Relaxed structures from a DFT study of interstitial H at the perfect basal screw dislocation in GaN (P63mc)

They can include metastable forms and reference structures, such as a clean host or a free molecule. Learned potentials proposed many of the starting structures, and made any amorphous part.

The defect in the dipole's cell (Ga288HN288, net moment 1 μB), relaxed in r2SCAN:
577
Lattice="16.6421 -15.5336 1.5917 16.5744 15.5336 -1.592 0 0 12.7345" pbc="T T T"
N 23.269 7.458 -0.733
Ga 10.376 8.058 -0.581
Ga 21.434 8.108 -0.555
N 21.414 4.921 -0.486
N 12.218 7.435 -0.451
N 21.439 10.056 -0.509
Ga 12.219 5.489 -0.414
Ga 17.729 5.521 -0.372
N 17.738 7.467 -0.431
Ga 15.897 8.096 -0.399
N 15.907 10.043 -0.376
Ga 12.226 10.658 -0.429
Ga 17.742 10.69 -0.39
N 15.898 4.868 -0.339
N 17.746 12.638 -0.303
Ga 15.908 13.271 -0.253
N 12.2 2.257 -0.205
N 17.711 2.281 -0.224
Ga 15.877 2.92 -0.196
Ga 17.718 0.334 0.021
N 15.904 -0.319 0.085
Ga 12.233 0.313 0.154
N 3.866 2.281 0.228
Ga 29.749 2.914 0.239
Ga 15.922 -2.27 0.269
N 12.243 -2.919 0.368
Ga 21.494 -2.256 0.4
N 10.427 -0.325 0.361
N 26.042 2.258 0.4
Ga 10.412 -2.268 0.516
N 10.404 -5.494 0.636
Ga 7.608 2.904 0.576
N 7.611 4.851 0.636
Ga 26.055 5.495 0.611
Ga 23.31 -4.872 0.758
N 23.293 -2.93 0.834
H 24.387 -0.538 0.845
Ga 24.204 8.095 0.842
Ga 6.703 -4.839 0.917
Ga 24.231 2.901 0.857
N 24.217 4.858 0.886
N 27.037 -5.535 1.022
N 6.693 -2.886 0.955
Ga 9.444 5.478 0.985
N 9.437 7.425 0.995
Ga 20.486 5.545 1.113
N 20.498 7.484 1.05
Ga 13.139 8.079 1.149
Ga 20.507 10.69 1.102
Ga 4.859 -2.264 1.177
Ga 27.055 -2.285 1.216
N 9.392 2.244 1.239
N 20.46 2.303 1.233
N 13.144 4.852 1.197
N 18.655 4.886 1.222
Ga 14.975 5.504 1.244
N 14.98 7.451 1.193
Ga 18.657 8.11 1.155
N 13.152 10.024 1.164
N 18.667 10.056 1.189
Ga 14.984 10.677 1.222
N 28.888 -2.932 1.288
Ga 6.646 0.355 1.325
Ga 18.625 2.939 1.34
N 14.997 12.623 1.325
Ga 18.667 13.276 1.297
N 4.844 -0.314 1.405
N 14.96 2.269 1.412
Ga 13.126 2.908 1.376
N 27.139 -0.346 1.481
N 32.56 -0.313 1.515
Ga 1.165 0.336 1.514
Ga 28.919 0.315 1.548
Ga 20.468 0.362 1.519
N 18.665 -0.309 1.621
Ga 14.982 0.321 1.661
N 15.013 -13.256 1.761
Ga 18.685 -12.605 1.776
N 13.165 -0.326 1.759
N 28.833 2.269 1.83
N 18.699 -10.655 1.929
Ga 15.014 -10.029 1.935
N 15.003 -2.911 1.878
Ga 13.166 -2.275 1.932
Ga 18.694 -2.264 1.87
Ga 9.443 0.316 1.946
Ga 4.798 2.932 1.859
N 13.177 -10.67 1.997
Ga 20.535 -10.017 2.019
N 15.008 -8.078 1.995
Ga 18.696 -7.434 2.017
N 18.699 -5.482 1.993
Ga 15.007 -4.86 1.98
N 20.532 -2.885 1.995
N 6.592 2.244 2.042
Ga 26.994 2.894 1.993
N 20.534 -8.07 2.116
Ga 13.166 -7.449 2.057
N 13.17 -5.5 2.062
Ga 20.54 -4.845 2.078
N 9.463 -2.903 2.149
N 9.466 -8.085 2.218
Ga 9.473 -4.852 2.24
N 26.989 4.848 2.171
Ga 6.664 5.489 2.221
Ga 24.243 -7.459 2.354
N 24.257 -5.509 2.364
N 23.269 7.456 2.45
N 7.635 -5.486 2.485
Ga 7.642 -2.252 2.537
Ga 24.303 -2.349 2.494
N 24.517 -0.483 2.519
N 23.189 2.324 2.515
Ga 23.275 5.504 2.491
Ga 26.112 -4.904 2.609
N 10.387 4.842 2.613
Ga 10.376 8.057 2.605
Ga 21.433 8.108 2.629
N 21.418 4.912 2.699
N 12.218 7.434 2.733
N 21.439 10.056 2.675
N 26.134 -2.977 2.758
N 3.928 -2.894 2.768
N 7.691 -0.311 2.758
Ga 10.373 2.9 2.83
Ga 21.368 2.982 2.785
N 15.897 4.867 2.845
Ga 12.219 5.489 2.77
Ga 17.728 5.521 2.811
N 17.738 7.467 2.753
Ga 15.897 8.096 2.785
N 15.908 10.043 2.809
Ga 12.225 10.657 2.756
Ga 17.742 10.69 2.794
Ga 29.801 -2.276 2.908
Ga 23.07 0.47 2.9
N 17.747 12.637 2.881
Ga 15.91 13.27 2.932
Ga 3.91 0.347 3.048
N 12.2 2.257 2.978
N 17.712 2.28 2.956
Ga 15.877 2.919 2.986
N 2.091 -0.309 3.079
N 29.84 -0.329 3.112
Ga 26.13 0.271 3.126
Ga 31.646 0.328 3.133
N 21.388 -0.309 3.192
Ga 17.731 0.333 3.193
N 17.767 -13.252 3.348
N 15.912 -0.319 3.263
Ga 12.232 0.313 3.336
Ga 15.934 -12.613 3.365
N 3.867 2.281 3.412
Ga 29.756 2.914 3.427
N 15.939 -10.663 3.515
Ga 17.775 -10.02 3.526
N 17.764 -2.899 3.472
Ga 15.924 -2.27 3.45
N 10.426 -0.325 3.544
N 21.464 -10.653 3.612
Ga 12.25 -10.038 3.612
N 17.772 -8.07 3.601
Ga 15.931 -7.441 3.586
N 15.933 -5.491 3.575
Ga 17.771 -4.852 3.572
N 12.242 -2.92 3.551
Ga 21.485 -2.278 3.594
N 26.02 2.239 3.584
N 12.238 -8.085 3.656
Ga 21.466 -7.441 3.723
N 21.469 -5.489 3.694
Ga 12.243 -4.867 3.658
Ga 10.412 -2.268 3.699
Ga 10.399 -7.448 3.797
N 10.403 -5.497 3.82
Ga 7.608 2.904 3.76
N 7.612 4.851 3.82
Ga 26.054 5.492 3.793
N 23.302 -8.093 3.92
Ga 23.312 -4.871 3.942
N 23.286 -2.926 4.02
Ga 24.225 2.907 4.044
Ga 24.204 8.095 4.025
Ga 6.703 -4.839 4.101
N 6.693 -2.887 4.139
N 24.21 4.855 4.066
N 27.036 -5.537 4.21
Ga 9.444 5.478 4.169
N 9.436 7.425 4.179
N 20.497 7.483 4.233
Ga 20.485 5.543 4.296
Ga 13.138 8.08 4.333
Ga 18.657 8.11 4.339
N 13.151 10.025 4.349
Ga 20.507 10.69 4.286
Ga 4.859 -2.264 4.36
Ga 27.053 -2.289 4.399
N 9.392 2.244 4.423
N 20.451 2.299 4.42
N 13.143 4.852 4.381
N 18.653 4.886 4.405
Ga 14.974 5.504 4.427
N 14.979 7.451 4.376
N 18.668 10.056 4.373
Ga 14.983 10.677 4.406
N 28.888 -2.934 4.472
Ga 6.646 0.355 4.509
Ga 18.618 2.94 4.524
N 14.994 12.625 4.509
Ga 18.667 13.276 4.481
N 4.844 -0.314 4.589
N 14.959 2.268 4.594
Ga 13.125 2.908 4.559
N 27.121 -0.351 4.653
N 32.566 -0.315 4.704
Ga 1.168 0.336 4.7
Ga 28.902 0.313 4.72
Ga 20.435 0.362 4.735
N 18.644 -0.314 4.809
Ga 14.981 0.32 4.838
N 15.019 -13.256 4.947
N 13.164 -0.326 4.939
Ga 18.686 -12.605 4.96
N 28.825 2.268 5.011
Ga 4.798 2.933 5.043
N 18.699 -10.655 5.112
Ga 15.015 -10.028 5.119
N 15.003 -2.912 5.058
Ga 13.166 -2.275 5.114
Ga 18.686 -2.268 5.056
Ga 9.443 0.317 5.129
N 13.18 -10.67 5.183
Ga 20.536 -10.016 5.202
N 15.008 -8.078 5.178
Ga 13.166 -7.45 5.241
Ga 18.696 -7.435 5.2
N 13.17 -5.501 5.245
N 18.698 -5.484 5.176
Ga 15.007 -4.861 5.163
N 20.524 -2.89 5.184
N 6.592 2.245 5.227
Ga 26.984 2.89 5.17
N 20.534 -8.069 5.3
Ga 20.539 -4.849 5.264
N 9.463 -2.904 5.332
N 9.464 -8.088 5.401
Ga 9.473 -4.853 5.423
N 26.987 4.847 5.352
Ga 6.664 5.491 5.405
Ga 24.243 -7.457 5.539
N 24.256 -5.507 5.547
Ga 24.3 -2.293 5.643
N 23.268 7.456 5.632
N 7.635 -5.486 5.668
Ga 7.643 -2.252 5.72
N 24.506 -0.432 5.658
N 23.175 2.333 5.698
Ga 23.271 5.505 5.674
Ga 26.106 -4.893 5.791
N 10.386 4.843 5.797
Ga 10.374 8.062 5.787
Ga 21.432 8.108 5.811
N 26.121 -2.966 5.939
N 7.692 -0.311 5.942
N 21.413 4.914 5.883
N 12.216 7.436 5.917
N 17.737 7.468 5.936
N 21.439 10.056 5.858
Ga 12.222 10.66 5.938
N 3.928 -2.894 5.952
Ga 10.373 2.901 6.014
Ga 21.359 2.985 5.972
N 15.895 4.868 6.028
Ga 12.218 5.49 5.953
Ga 17.726 5.522 5.995
Ga 15.896 8.097 5.968
N 15.907 10.044 5.992
Ga 17.742 10.69 5.977
Ga 29.798 -2.274 6.089
Ga 23.063 0.477 6.13
N 17.705 2.281 6.139
N 17.745 12.638 6.065
Ga 15.908 13.272 6.115
Ga 3.911 0.347 6.233
N 12.2 2.257 6.162
Ga 15.872 2.92 6.17
N 2.092 -0.309 6.265
N 29.829 -0.326 6.29
Ga 26.118 0.284 6.288
Ga 31.639 0.328 6.314
N 15.897 -0.321 6.444
N 21.373 -0.308 6.374
Ga 17.709 0.333 6.377
N 17.769 -13.251 6.533
Ga 12.233 0.313 6.519
Ga 15.937 -12.612 6.55
Ga 15.92 -2.271 6.634
N 3.867 2.282 6.596
Ga 29.751 2.914 6.607
N 15.94 -10.662 6.699
Ga 17.776 -10.02 6.709
N 12.243 -2.92 6.734
N 17.758 -2.904 6.655
N 10.426 -0.325 6.727
N 21.464 -10.651 6.796
Ga 12.248 -10.038 6.794
N 12.237 -8.085 6.839
N 17.772 -8.071 6.785
Ga 15.93 -7.442 6.769
N 15.931 -5.492 6.758
Ga 12.243 -4.867 6.84
Ga 17.769 -4.854 6.755
Ga 21.482 -2.274 6.779
N 26.014 2.249 6.766
Ga 21.469 -7.439 6.906
N 21.474 -5.488 6.877
Ga 10.412 -2.268 6.882
Ga 7.609 2.904 6.944
Ga 10.399 -7.448 6.979
N 10.403 -5.496 7.002
N 7.612 4.851 7.004
Ga 26.051 5.495 6.973
N 23.303 -8.092 7.104
Ga 23.315 -4.851 7.118
N 23.293 -2.902 7.188
Ga 24.212 2.911 7.229
N 24.21 4.863 7.246
Ga 24.204 8.098 7.206
Ga 6.703 -4.839 7.284
N 6.693 -2.886 7.322
N 27.033 -5.531 7.391
Ga 9.443 5.481 7.352
N 9.434 7.429 7.361
N 20.496 7.485 7.416
Ga 4.859 -2.263 7.544
Ga 20.481 5.546 7.48
Ga 13.137 8.082 7.516
Ga 18.656 8.111 7.522
N 13.149 10.028 7.532
Ga 20.507 10.691 7.469
Ga 27.045 -2.284 7.574
N 9.393 2.244 7.607
N 20.44 2.298 7.601
N 13.143 4.853 7.564
N 18.649 4.887 7.588
Ga 14.974 5.505 7.611
N 14.979 7.452 7.56
N 18.667 10.056 7.557
Ga 14.982 10.679 7.589
N 28.882 -2.929 7.654
Ga 6.647 0.356 7.693
Ga 13.125 2.908 7.743
Ga 18.612 2.94 7.708
N 14.991 12.627 7.692
Ga 18.666 13.276 7.664
N 4.845 -0.314 7.773
N 27.107 -0.342 7.825
N 14.959 2.269 7.78
N 32.559 -0.314 7.887
Ga 1.165 0.336 7.883
Ga 28.894 0.317 7.896
Ga 20.412 0.358 7.91
N 18.618 -0.316 7.983
Ga 14.978 0.32 8.025
N 15.015 -13.256 8.129
Ga 18.687 -12.604 8.145
N 13.162 -0.326 8.124
N 15.002 -2.912 8.243
Ga 18.682 -2.268 8.237
N 28.822 2.271 8.192
Ga 4.798 2.933 8.227
N 18.7 -10.654 8.297
Ga 15.015 -10.029 8.302
Ga 15.006 -4.861 8.346
Ga 13.165 -2.275 8.298
Ga 9.444 0.317 8.313
Ga 26.982 2.901 8.346
N 13.179 -10.67 8.365
Ga 20.537 -10.014 8.386
N 15.008 -8.078 8.362
Ga 13.166 -7.449 8.423
Ga 18.695 -7.437 8.384
N 13.169 -5.5 8.428
N 18.695 -5.488 8.36
Ga 20.537 -4.856 8.444
N 20.518 -2.906 8.36
N 6.592 2.245 8.41
N 20.536 -8.066 8.484
N 9.464 -2.902 8.516
N 26.987 4.855 8.533
N 9.464 -8.084 8.584
Ga 9.474 -4.851 8.606
Ga 6.664 5.492 8.587
Ga 24.241 -7.449 8.721
N 24.252 -5.495 8.729
Ga 24.297 -2.28 8.817
N 23.266 7.465 8.813
N 7.636 -5.484 8.851
Ga 7.643 -2.251 8.904
N 24.48 -0.42 8.887
N 23.174 2.341 8.863
Ga 23.266 5.516 8.851
Ga 26.105 -4.888 8.973
N 10.386 4.844 8.98
Ga 10.375 8.062 8.968
Ga 21.43 8.111 8.994
N 21.438 10.059 9.041
N 26.117 -2.958 9.12
N 3.928 -2.893 9.135
N 7.692 -0.31 9.126
Ga 21.364 2.983 9.146
N 21.411 4.917 9.064
Ga 12.219 5.49 9.137
N 12.216 7.436 9.1
N 17.737 7.468 9.121
Ga 12.223 10.663 9.121
Ga 10.373 2.901 9.197
N 15.896 4.868 9.212
Ga 17.726 5.522 9.18
Ga 15.896 8.097 9.152
N 15.907 10.044 9.175
Ga 17.742 10.691 9.16
N 17.745 12.639 9.248
Ga 29.795 -2.273 9.27
N 12.2 2.257 9.346
N 17.707 2.28 9.327
Ga 15.907 13.272 9.297
N 2.091 -0.309 9.447
Ga 3.91 0.347 9.416
Ga 26.115 0.304 9.441
Ga 15.874 2.92 9.356
N 21.295 -0.339 9.509
N 29.816 -0.324 9.471
Ga 31.632 0.328 9.497
Ga 23.033 0.485 9.466
N 15.896 -0.321 9.631
Ga 17.709 0.331 9.562
N 17.767 -13.251 9.716
Ga 15.934 -12.613 9.733
Ga 12.233 0.313 9.704
N 17.759 -2.903 9.84
Ga 15.92 -2.271 9.818
N 3.867 2.282 9.779
Ga 29.749 2.915 9.788
N 15.939 -10.663 9.883
Ga 17.775 -10.02 9.894
N 15.931 -5.492 9.942
Ga 17.769 -4.854 9.939
N 12.244 -2.919 9.918
N 10.427 -0.325 9.912
N 26.013 2.262 9.946
N 21.465 -10.651 9.979
Ga 12.249 -10.035 9.976
N 12.238 -8.083 10.023
N 17.771 -8.071 9.969
Ga 15.93 -7.442 9.953
Ga 12.244 -4.865 10.024
Ga 21.464 -2.272 9.952
Ga 21.469 -7.435 10.091
N 21.476 -5.48 10.063
Ga 10.412 -2.268 10.066
Ga 7.609 2.905 10.127
Ga 10.4 -7.443 10.161
N 10.404 -5.493 10.185
N 7.612 4.852 10.187
Ga 26.056 5.509 10.153
N 23.303 -8.09 10.286
Ga 23.316 -4.844 10.304
N 23.3 -2.879 10.382
Ga 24.214 2.955 10.374
N 24.215 4.893 10.421
Ga 24.203 8.096 10.392
Ga 6.703 -4.839 10.468
N 6.693 -2.886 10.506
Ga 9.443 5.48 10.536
N 9.435 7.429 10.544
N 27.034 -5.531 10.571
N 20.497 7.486 10.6
Ga 4.859 -2.263 10.727
N 13.144 4.853 10.748
Ga 20.484 5.547 10.663
N 14.979 7.452 10.743
Ga 13.138 8.081 10.699
Ga 18.657 8.111 10.706
N 13.15 10.028 10.713
N 18.667 10.057 10.74
Ga 20.507 10.691 10.653
N 28.878 -2.923 10.837
Ga 27.042 -2.284 10.752
N 9.392 2.244 10.79
N 20.453 2.293 10.789
N 18.653 4.886 10.772
Ga 14.975 5.505 10.795
Ga 14.983 10.679 10.772
Ga 18.666 13.276 10.847
Ga 6.647 0.356 10.876
Ga 13.126 2.908 10.927
Ga 18.622 2.938 10.892
N 14.992 12.626 10.874
N 4.845 -0.314 10.956
N 27.078 -0.331 11.006
N 14.96 2.269 10.965
N 32.559 -0.313 11.066
Ga 1.164 0.336 11.065
Ga 20.407 0.343 11.088
Ga 28.889 0.318 11.079
N 18.617 -0.319 11.178
Ga 14.981 0.32 11.212
N 15.012 -13.256 11.312
Ga 18.686 -12.604 11.328
N 13.164 -0.326 11.31
N 15.003 -2.911 11.429
Ga 18.681 -2.27 11.424
N 28.819 2.27 11.375
Ga 4.798 2.933 11.41
N 13.177 -10.669 11.549
N 18.699 -10.654 11.48
Ga 15.014 -10.028 11.486
N 15.008 -8.078 11.546
N 18.697 -5.484 11.544
Ga 15.007 -4.86 11.531
Ga 13.166 -2.274 11.483
Ga 9.444 0.317 11.497
Ga 26.983 2.914 11.523
Ga 20.536 -10.015 11.569
Ga 13.166 -7.448 11.607
Ga 18.696 -7.434 11.567
N 13.17 -5.499 11.612
Ga 20.538 -4.848 11.633
N 20.522 -2.892 11.552
N 6.592 2.245 11.593
N 20.534 -8.068 11.665
N 9.463 -2.903 11.7
N 26.986 4.861 11.715
N 9.467 -8.075 11.766
Ga 9.473 -4.852 11.791
Ga 6.664 5.491 11.77
Ga 24.242 -7.453 11.902
N 24.255 -5.499 11.91
N 7.635 -5.484 12.036
Ga 24.305 -2.351 12.03
Ga 23.05 0.508 12.001
Ga 23.275 5.504 12.044
Ga 7.643 -2.252 12.088
N 23.215 2.415 12.053
Ga 26.112 -4.901 12.158
N 10.387 4.843 12.163
N 26.131 -2.968 12.302
N 3.928 -2.893 12.319
N 7.692 -0.31 12.309
Ga 21.374 2.989 12.333
Ga 10.373 2.901 12.38
Ga 29.796 -2.272 12.455
N 24.518 -0.492 12.531
N 2.091 -0.309 12.629
N 29.82 -0.323 12.649
Ga 3.91 0.347 12.599
N 21.419 -0.294 12.704
Ga 26.233 0.328 12.666
Ga 31.636 0.328 12.678
N 17.766 -13.251 12.899
Ga 15.933 -12.612 12.915
N 17.761 -2.901 13.028
N 15.939 -10.662 13.066
Ga 17.775 -10.019 13.077
Ga 15.93 -7.441 13.137
N 15.932 -5.491 13.126
Ga 17.77 -4.852 13.124
N 21.464 -10.652 13.162
Ga 12.25 -10.033 13.161
N 12.239 -8.082 13.207
N 17.772 -8.07 13.153
N 21.469 -5.493 13.246
Ga 12.243 -4.866 13.209
Ga 10.4 -7.444 13.348
Ga 21.465 -7.442 13.274
N 23.303 -8.091 13.469
